DFT results

| compound | system | method | remark | result |
|---|---|---|---|---|
| amorphous 2:1:2 indium-gallium-zinc oxide | O atom (bonded to 3 In and 1 Zn; 3.98 Å from the defect) at interstitial H (charge -1; as a hydroxyl; nearest metals Zn at 2.6 Å, In at 2.6 Å, In at 2.9 Å, In at 2.9 Å and In at 3.0 Å) | HSE06 on r2SCAN geometries | such values missed their lab check; a learned potential made the glass; it may ionize in a larger cell; metals trap two of the electrons, and in HSE06 such forms are almost never as stable as charge +1 | quadrupole coupling C_Q of ¹⁷O 3.63 MHz |
| amorphous Ga-Zn oxide (Ga:Zn = 1:1) | O atom (bonded to 2 Ga and 1 Zn; 3.10 Å from the defect) at an O vacancy holding one H (charge +1; as H on metal; the missing O was bonded to 1 Ga and 2 Zn; nearest metals Zn at 2.0 Å, Ga at 2.1 Å, Zn at 2.3 Å, Ga at 2.9 Å and Ga at 3.2 Å) | HSE06 on r2SCAN geometries | such values missed their lab check; a learned potential made the glass | quadrupole coupling C_Q of ¹⁷O 5.54 MHz |
| amorphous In-Zn-O with In:Zn = 1:2 | O atom (bonded to 1 In and 3 Zn; 3.58 Å from the defect) at interstitial H (charge -1; as a hydroxyl; nearest metals Zn at 2.5 Å, Zn at 2.7 Å, In at 2.8 Å, Zn at 2.8 Å and In at 3.1 Å) | LAK on r2SCAN geometries | such values missed their lab check; a learned potential made the glass; it may ionize in a larger cell; metals trap two of the electrons, and in HSE06 such forms are almost never as stable as charge +1; includes a lasting rearrangement of the glass | quadrupole coupling C_Q of ¹⁷O 0.96 MHz |
| amorphous In-Ga-O with In:Ga = 1:5 | O atom (bonded to 1 In and 2 Ga; to 3 Ga without the defect; 2.91 Å from the defect) at an O vacancy holding one H (charge -1; as H on metal; the missing O was bonded to 1 In and 2 Ga; nearest metals In at 1.9 Å, Ga at 2.0 Å, Ga at 2.8 Å, Ga at 3.5 Å and Ga at 3.6 Å) | HSE06 on r2SCAN geometries | such values missed their lab check; a learned potential made the glass; it may ionize in a larger cell; metals trap two of the electrons, and in HSE06 such forms are almost never as stable as charge +1 | quadrupole coupling C_Q of ¹⁷O 5.41 MHz |
| amorphous In-Zn-O with In:Zn = 1:1 | O atom (bonded to 2 In and 2 Zn; 3.25 Å from the defect) at an O vacancy (charge +2; the missing O was bonded to 2 In and 2 Zn; nearest metals In at 2.1 Å, In at 2.2 Å, Zn at 2.4 Å, Zn at 2.7 Å and Zn at 3.3 Å) | LAK on r2SCAN geometries | such values missed their lab check; a learned potential made the glass | quadrupole coupling C_Q of ¹⁷O -1.98 MHz |
| amorphous In-Ga-Zn oxide (In:Ga:Zn = 1:4:1) | O atom (bonded to 1 In and 2 Ga at 1.82 to 2.10 Å) (the lower in coupling of 2 such), defect-free, quenched sample 4 | r2SCAN with semicore states | such values missed their lab check; a learned potential made the glass | quadrupole coupling C_Q of ¹⁷O 4.33 MHz |
| amorphous Ga-Zn oxide (Ga:Zn = 2:1) | O atom (bonded to 3 Ga; 3.08 Å from the defect) at an O vacancy (charge +2; the missing O was bonded to 2 Ga and 1 Zn; nearest metals Zn at 1.8 Å, Ga at 2.1 Å, Ga at 2.6 Å, Zn at 3.0 Å and Ga at 3.3 Å) | r2SCAN | such values missed their lab check; a learned potential made the glass | quadrupole coupling C_Q of ¹⁷O 6.28 MHz; field-gradient asymmetry η 0.51 |
| amorphous 1:2:1 indium-gallium-zinc oxide | O atom (bonded to 2 In, 1 Ga and 1 Zn at 1.86 to 2.38 Å), pristine structure from quench run 6 | LAK on r2SCAN geometries | such values missed their lab check; a learned potential made the glass | quadrupole coupling C_Q of ¹⁷O -3.37 MHz |
| amorphous 2:1:3 indium-gallium-zinc oxide | O atom (bonded to 2 In and 1 Zn at 1.98 to 2.09 Å), pristine structure from quench run 5 | LAK on r2SCAN geometries | such values missed their lab check; a learned potential made the glass | quadrupole coupling C_Q of ¹⁷O 4.68 MHz |
| amorphous 5:1:6 indium-gallium-zinc oxide | O atom (bonded to 2 In and 2 Zn; 3.40 Å from the defect) at interstitial H (charge -1; as a hydroxyl; nearest metals Zn at 2.3 Å, In at 2.5 Å, Ga at 2.8 Å, In at 3.0 Å and Zn at 3.2 Å) | r2SCAN | such values missed their lab check; a learned potential made the glass; it may ionize in a larger cell; metals trap two of the electrons, and in HSE06 such forms are almost never as stable as charge +1; includes a lasting rearrangement of the glass | quadrupole coupling C_Q of ¹⁷O -3.05 MHz; field-gradient asymmetry η 0.84 |
| amorphous InGaZnO4 of low density (4.75 g/cm³) | O atom (bonded to 2 In and 1 Ga; to 2 In and 1 Zn without the defect; 2.35 Å from the defect) at an O vacancy with one H 4.3 Å away (charge +1; as H on metal; the missing O was bonded to 2 In and 1 Ga; the metals nearest to the vacant site are Ga at 1.9 Å, In at 2.4 Å, In at 2.9 Å, Zn at 3.3 Å and Zn at 4.0 Å) | LAK on r2SCAN geometries | such values missed their lab check; a learned potential made the glass | quadrupole coupling C_Q of ¹⁷O 5.37 MHz |
| amorphous 2:1:1 indium-gallium-zinc oxide | O atom (bonded to 2 Ga and 1 Zn; to 1 In, 2 Ga and 1 Zn without the defect; 2.65 Å from the defect) at interstitial H (charge -1; as a hydroxyl; nearest metals Ga at 2.4 Å, In at 2.5 Å, Ga at 2.7 Å, Zn at 2.7 Å and In at 2.7 Å) | r2SCAN | such values missed their lab check; a learned potential made the glass; metals trap two of the electrons, and in HSE06 such forms are almost never as stable as charge +1; includes a lasting rearrangement of the glass | quadrupole coupling C_Q of ¹⁷O -3.15 MHz; field-gradient asymmetry η 0.83 |
| amorphous 2:3:1 indium-gallium-zinc oxide | O atom (bonded to 1 In and 2 Ga; to 2 In and 2 Ga without the defect; 3.48 Å from the defect) at interstitial H (charge -1; as a hydroxyl; nearest metals Zn at 2.3 Å, Zn at 2.4 Å, Ga at 2.5 Å, Ga at 2.6 Å and Zn at 2.7 Å) | LAK on r2SCAN geometries | such values missed their lab check; a learned potential made the glass; metals trap two of the electrons, and in HSE06 such forms are almost never as stable as charge +1 | quadrupole coupling C_Q of ¹⁷O 4.25 MHz |
| amorphous Ga-Zn-O with Ga:Zn = 5:1 | O atom (bonded to 2 Ga and 1 Zn; 2.44 Å from the defect) at an O vacancy (charge +2; the missing O was bonded to 3 Ga; nearest metals Ga at 1.7 Å, Ga at 2.4 Å, Ga at 2.7 Å, Ga at 2.9 Å and Ga at 3.2 Å) | r2SCAN | such values missed their lab check; a learned potential made the glass | quadrupole coupling C_Q of ¹⁷O 6.36 MHz; field-gradient asymmetry η 0.74 |
| amorphous 4:1:1 indium-gallium-zinc oxide | O atom (bonded to 2 In and 1 Ga; 1.58 Å from the defect) at interstitial H (charge -1; as a hydroxyl; nearest metals Ga at 2.5 Å, Ga at 2.5 Å, In at 2.6 Å, In at 2.7 Å and In at 2.8 Å) | LAK on r2SCAN geometries | such values missed their lab check; a learned potential made the glass; the structure isn't a minimum in HSE06; metals trap two of the electrons, and in HSE06 such forms are almost never as stable as charge +1 | quadrupole coupling C_Q of ¹⁷O -3.62 MHz |
| amorphous 1:3:2 indium-gallium-zinc oxide | O atom (bonded to 3 Ga; 2.89 Å from the defect) at interstitial H (charge +1; as a hydroxyl; nearest metals Ga at 2.4 Å, Zn at 2.6 Å, Ga at 2.7 Å, Ga at 2.9 Å and Zn at 3.0 Å) | HSE06 on r2SCAN geometries | such values missed their lab check; a learned potential made the glass | quadrupole coupling C_Q of ¹⁷O 6.19 MHz |
| amorphous In-Zn-O with In:Zn = 2:1 | O atom (bonded to 4 In at 2.11 to 2.25 Å), pristine structure from quench run 3 | r2SCAN with semicore states | such values missed their lab check; a learned potential made the glass | quadrupole coupling C_Q of ¹⁷O -1.94 MHz |
| amorphous In-Zn-O with In:Zn = 1:5 | O atom (of a hydroxyl; neighbours Zn at 2.03 Å (which has 4 O), In at 2.24 Å (6 O), In at 2.26 Å (5 O); H at 1.011 Å; 1.01 Å from the defect) at interstitial H (charge +1; as a hydroxyl; nearest metals Zn at 2.3 Å, Zn at 2.4 Å, In at 2.5 Å, In at 2.7 Å and Zn at 2.9 Å) | LAK on r2SCAN geometries | such values missed their lab check; a learned potential made the glass | quadrupole coupling C_Q of ¹⁷O -3.99 MHz; field-gradient asymmetry η 0.18 |
| amorphous In-Ga oxide (In:Ga = 2:1) | O atom (bonded to 2 In and 1 Ga; 3.13 Å from the defect) at an O vacancy (charge +2; the missing O was bonded to 3 Ga; nearest metals Ga at 2.2 Å, Ga at 2.5 Å, Ga at 2.6 Å, Ga at 2.8 Å and Ga at 3.1 Å) | r2SCAN | such values missed their lab check; a learned potential made the glass; the structure isn't a minimum in HSE06 | quadrupole coupling C_Q of ¹⁷O 3.46 MHz; field-gradient asymmetry η 0.49 |
| amorphous In-Zn-O with In:Zn = 5:1 | O atom (bonded to 3 In; 3.62 Å from the defect) at interstitial H (charge +1; as a hydroxyl; nearest metals Zn at 2.5 Å, Zn at 2.5 Å, In at 2.7 Å, In at 2.7 Å and In at 2.8 Å) | LAK on r2SCAN geometries | such values missed their lab check; a learned potential made the glass | quadrupole coupling C_Q of ¹⁷O 4.11 MHz |
| amorphous Ga-Zn oxide (Ga:Zn = 1:2) | O atom (bonded to 1 Ga and 3 Zn at 1.86 to 2.04 Å), defect-free, quenched sample 4 | LAK on r2SCAN geometries | such values missed their lab check; a learned potential made the glass | quadrupole coupling C_Q of ¹⁷O 2.34 MHz |
| non-crystalline Ga2O3 | O atom (bonded to 4 Ga; 3.82 Å from the defect) at interstitial H (charge +1; as a hydroxyl; nearest metals Ga at 2.4 Å, Ga at 2.5 Å, Ga at 2.8 Å, Ga at 3.0 Å and Ga at 3.1 Å) | HSE06 on r2SCAN geometries | such values missed their lab check; a learned potential made the glass; includes a lasting rearrangement of the glass | quadrupole coupling C_Q of ¹⁷O -3.75 MHz |
| amorphous In-Ga-O with In:Ga = 1:2 | O atom (bonded to 1 In and 2 Ga; 3.93 Å from the defect) at interstitial H (charge -1; as H on metal; nearest metals In at 1.8 Å, In at 2.0 Å, Ga at 2.7 Å, Ga at 2.9 Å and Ga at 3.0 Å) | HSE06 on r2SCAN geometries | such values missed their lab check; a learned potential made the glass; usually not the lowest form at this charge | quadrupole coupling C_Q of ¹⁷O -5.50 MHz |
| amorphous Ga-Zn-O with Ga:Zn = 1:5 | O atom (bonded to 4 Zn; 3.01 Å from the defect) at interstitial H (charge -1; as H on metal; nearest metals Zn at 1.6 Å, Zn at 1.7 Å, Zn at 3.1 Å, Zn at 3.5 Å and Ga at 3.5 Å) | LAK on r2SCAN geometries | such values missed their lab check; a learned potential made the glass; usually not the lowest form at this charge; includes a lasting rearrangement of the glass | quadrupole coupling C_Q of ¹⁷O 2.13 MHz |
| amorphous In-Ga-O with In:Ga = 1:1 | O atom (bonded to 3 In and 1 Ga; 2.62 Å from the defect) at interstitial H (charge -1; as H on metal; nearest metals Ga at 1.5 Å, In at 2.0 Å, In at 2.8 Å, Ga at 3.1 Å and In at 3.5 Å) | LAK on r2SCAN geometries | such values missed their lab check; a learned potential made the glass; usually not the lowest form at this charge; the sign means little, as η is near 1 | quadrupole coupling C_Q of ¹⁷O -3.23 MHz |
| amorphous In2O3 | O atom (bonded to 4 In; 3.08 Å from the defect) at an O vacancy (charge 0; the missing O was bonded to 4 In; nearest metals In at 2.0 Å, In at 2.1 Å, In at 2.3 Å, In at 2.8 Å and In at 3.4 Å) | LAK on r2SCAN geometries | such values missed their lab check; a learned potential made the glass; the structure isn't a minimum in HSE06; it may ionize in a larger cell | quadrupole coupling C_Q of ¹⁷O -1.35 MHz |
| amorphous In-Ga-Zn oxide (In:Ga:Zn = 1:1:2) | O atom (bonded to 2 In and 2 Zn; 3.63 Å from the defect) at an O vacancy holding one H (charge +1; as H on metal; the missing O was bonded to 1 Ga and 2 Zn; nearest metals Ga at 1.9 Å, Zn at 1.9 Å, Zn at 2.5 Å, Ga at 3.3 Å and Zn at 3.4 Å) | r2SCAN | such values missed their lab check; a learned potential made the glass | quadrupole coupling C_Q of ¹⁷O 3.42 MHz; field-gradient asymmetry η 0.64 |
| amorphous 3:2:1 indium-gallium-zinc oxide | O atom (bonded to 1 In, 1 Ga and 1 Zn; to 2 In and 1 Ga without the defect; 3.66 Å from the defect) at interstitial H (charge -1; as a hydroxyl; nearest metals Ga at 2.3 Å, Ga at 2.6 Å, Zn at 2.6 Å, Ga at 2.7 Å and In at 2.9 Å) | r2SCAN | such values missed their lab check; a learned potential made the glass; it may ionize in a larger cell; metals trap two of the electrons, and in HSE06 such forms are almost never as stable as charge +1 | quadrupole coupling C_Q of ¹⁷O 4.00 MHz; field-gradient asymmetry η 0.70 |
| amorphous In-Ga-Zn oxide (In:Ga:Zn = 10:1:1) | O atom (bonded to 4 In; to 3 In without the defect; 2.79 Å from the defect) at an O vacancy holding two H (charge 0; as two H on metals; the missing O was bonded to 2 Ga and 1 Zn; nearest metals Ga at 1.6 Å, Ga at 2.1 Å, Zn at 2.1 Å, Ga at 3.2 Å and In at 3.5 Å) | r2SCAN | such values missed their lab check; a learned potential made the glass; includes a lasting rearrangement of the glass | quadrupole coupling C_Q of ¹⁷O 2.41 MHz; field-gradient asymmetry η 0.64 |
| amorphous 1:1:4 indium-gallium-zinc oxide | O atom (bonded to 1 In, 1 Ga and 1 Zn; 2.69 Å from the defect) at an O vacancy holding two H (charge +2; as one H on metal and a hydroxyl; the missing O was bonded to 2 In and 2 Zn; nearest metals In at 1.9 Å, Zn at 2.1 Å, Zn at 2.2 Å, Ga at 3.1 Å and In at 3.2 Å) | r2SCAN | such values missed their lab check; a learned potential made the glass | quadrupole coupling C_Q of ¹⁷O -2.98 MHz; field-gradient asymmetry η 0.74 |
| amorphous In-Zn-O with In:Zn = 1:3 | O atom (bonded to 2 In and 2 Zn at 1.94 to 2.24 Å), pristine structure from quench run 5 | LAK on r2SCAN geometries | such values missed their lab check; a learned potential made the glass | quadrupole coupling C_Q of ¹⁷O -2.52 MHz |
| amorphous 4:2:3 indium-gallium-zinc oxide | O atom (bonded to 2 In and 1 Ga; 3.09 Å from the defect) at an O vacancy holding one H (charge -1; as H on metal; the missing O was bonded to 1 In, 1 Ga and 1 Zn; nearest metals Ga at 1.8 Å, Zn at 2.5 Å, In at 2.6 Å, Zn at 3.0 Å and In at 3.5 Å) | LAK on r2SCAN geometries | such values missed their lab check; a learned potential made the glass; it may ionize in a larger cell; metals trap two of the electrons, and in HSE06 such forms are almost never as stable as charge +1 | quadrupole coupling C_Q of ¹⁷O 4.31 MHz |